Calculated properties

crystal	symmetry	functional	remark	formation energy referenced to the P-31m phases of Ag3O and Cu3O [meV/atom]
CuAg2O	C2/m, monoclinic	PBEsol+U	doubtful: it includes the strain energy of another functional's geometry	7.848